DFT results

Within RPBE-D3//r2SCAN+rVV10, GeH$_4$ on the 2×1 Si(100) surface, each dimer half NH$_2$- and half H-terminated, with the NH$_2$ ends all on one side of the row (molecular adsorption, coverage 0.85 nm⁻²) (remark: not checked against measurements) is found to have an E$_{ad}$ (negative values indicate attraction to the surface) of -0.18 eV. Within rev-vdW-DF2//r2SCAN+rVV10, SiMe3Cl adsorbed on fluorinated rutile GeO2(110), with 5.6 terminal F and 5.6 bridging F per nm² (molecular adsorption, coverage 0.93 nm⁻²) (remark: not checked against measurements; depends on the slab's thickness) is found to have an E$_{ad}$ (negative values indicate attraction to the surface) of -0.39 eV. Within RPBE//rev-vdW-DF2, NHNH(ads) on Ir(100) (remark: the same calculation in rev-vdW-DF2 missed its lab check) is found to have an adsorption energy, with more negative values meaning stronger binding of -2.25 eV and a ΔE$_{form}$ (ref. NH$_3$(g) and H$_2$(g)) of 1.00 eV. CH$_2$CHCHCH$_2$(ads) on HfN(100) with Hf/N termination was studied in rev-vdW-DF2 (remark: this method missed its lab check), where its adsorption energy, with more negative values meaning stronger binding equals -2.38 eV and its ΔE$_{form}$ (ref. CH$_4$(g) and H$_2$(g)) equals 2.39 eV. Within RPBE//rev-vdW-DF2, BHCl$_2$(ads) on Rh(100) (remark: the same calculation in rev-vdW-DF2 missed its lab check) is found to have an adsorption energy, with more negative values meaning stronger binding of -0.92 eV and an energy of formation from HCl(g), BH$_3$(g) and H$_2$(g) of -2.54 eV. Within r2SCAN+rVV10//rev-vdW-DF2, N$_2$H$_4$ on the Ru(10-15) surface at a 2,3-dimethyl-1,3-butadiene precoverage of 1.2 molecules nm⁻² (1.69 nm² cell, dmbd: 2,3-dimethylbutadiene) (remark: the same calculation in rev-vdW-DF2 missed its lab check on clean surfaces) is found to have an adsorption energy, with more negative values meaning stronger binding of -2.06 eV. AlCl3 adsorbed on Al-terminated γ-TiAl(110) precovered with 3.7 CH3CH(CH3)O per nm² (1.37 nm² cell) was studied in optB88-vdW//rev-vdW-DF2 (remark: the same calculation in rev-vdW-DF2 missed its lab check on clean surfaces; the layer rearranges into a higher form than its reference, and a lower one may exist; an adsorbed state may be short-lived; the search may have missed a lower arrangement of the layer), where its adsorption energy, with more negative values meaning stronger binding equals -1.75 eV and its adsorption energy difference from the bare surface (positive if weaker) equals 0.25 eV. NH$_2$/β-Si$_3$N$_4$(0001) with 6.0 nm⁻² Si–H and 6.0 nm⁻² NH (molecular adsorption, coverage 0.67 nm⁻²) was studied in rev-vdW-DF2//r2SCAN+rVV10 (remark: not checked against measurements; at best metastable, as a reacted form is lower in r2SCAN+rVV10), where its E$_{ad}$ (negative values indicate attraction to the surface) equals -0.34 eV. O$_2$ on fluorinated anatase-phase TiO$_2$(001) carrying 4.7 singly bonded terminal F per nm² (molecular adsorption, coverage 0.78 nm⁻²) was studied in HSE06-D3//r2SCAN+rVV10 (remark: not checked against measurements; the real surface's reconstruction is left out), where its E$_{ad}$ (negative values indicate attraction to the surface) equals -0.13 eV. Within RPBE//rev-vdW-DF2, CH$_3$ adsorbed on Si-terminated CoSi$_2$(111) precovered with 9.9 Cl per nm² (supercell area of 1.12 nm²) (remark: the same calculation in rev-vdW-DF2 missed its lab check on clean surfaces; the surface itself rearranges; the layer rearranges into a higher form than its reference, and a lower one may exist; an adsorbed state may be short-lived; the layer has a lower arrangement that the search missed; may include a further rebuilding of the surface) is found to have an adsorption energy, with more negative values meaning stronger binding of -0.56 eV and an adsorption energy difference from the bare surface (positive if weaker) of 1.33 eV. the CuI adsorbate on the Al termination of θ-CuAl$_2$(001) with an existing adlayer of 3.4 CH$_3$CH(CH$_2$)CH$_3$ per nm² (supercell area of 1.46 nm²) was studied in optB88-vdW//rev-vdW-DF2 (remark: the same calculation in rev-vdW-DF2 missed its lab check on clean surfaces; the surface itself rearranges), where its adsorption energy, with more negative values meaning stronger binding equals -3.28 eV and its adsorption energy difference from the bare surface (positive if weaker) equals -0.10 eV. Within rev-vdW-DF2, (CH$_3$)$_3$CNH$_2$ on the (110) surface of molybdenum precovered with 1.7 C$_6$H$_6$ species per nm² (supercell area of 1.75 nm²) (remark: this method missed its lab check on clean surfaces) is found to have an adsorption energy, with more negative values meaning stronger binding of -1.14 eV. AlMe2(OiPr) adsorbed on bare monoclinic HfO2(001) (molecular adsorption, coverage 0.95 nm⁻²) was studied in HSE06-D3//r2SCAN+rVV10 (remark: not checked against measurements; counts from the monomer, though the vapour can be largely dimers; the surface is metastable, as it has a lower form; at best metastable, as a reacted form is lower in r2SCAN+rVV10; a bond of the surface opens), where its E$_{ad}$ (negative values indicate attraction to the surface) equals -4.36 eV. Within ωB97M-V//r2SCAN+rVV10, SiH$_2$Cl$_2$ on an isolated monolayer of MoSe$_2$ (molecular adsorption, coverage 0.66 nm⁻²) (remark: not checked against measurements) is found to have an E$_{ad}$ (negative values indicate attraction to the surface) of -0.40 eV. Within HSE06-D3//r2SCAN+rVV10, H2 adsorbed on fluorinated wurtzite ZnO(10-10), with 11.9 F per nm² (coverage 0.75 per nm², intact) (remark: not checked against measurements; the surface is metastable, as it has a lower form) is found to have an E$_{ad}$ (negative values indicate attraction to the surface) of -0.10 eV. Within rev-vdW-DF2//r2SCAN+rVV10, Ti(NMe2)4 adsorbed on Ge(100)-(2×1), with one OH and one H on each dimer, and every OH on the same side of the row (coverage 0.78 per nm², intact) (remark: not checked against measurements; at best metastable, as a reacted form is lower in r2SCAN+rVV10) is found to have an E$_{ad}$ (negative values indicate attraction to the surface) of -0.86 eV.